DFT results

Pd2P (Pnma, No. 62)
functional: DFT (r2SCAN)
average Bader charge of Pd: 0.02 e
average Bader charge of P: -0.04 e

Na2Cu2SnS4 (C2/m, No. 12)
functional: DFT (r2SCAN)
average Bader charge of Na: 0.87 e
average Bader charge of Cu: 0.45 e
average Bader charge of Sn: 1.61 e
average Bader charge of S: -1.06 e

Mg2IrGe2 (P4/mbm, No. 127)
functional: DFT (r2SCAN)
average Bader charge of Mg: 1.63 e
average Bader charge of Ir: -1.42 e
average Bader charge of Ge: -0.92 e

Fe17Ni12 (I-43m, No. 217)
functional: DFT (r2SCAN)
average Bader charge of Fe: 0.27 e
average Bader charge of Ni: -0.39 e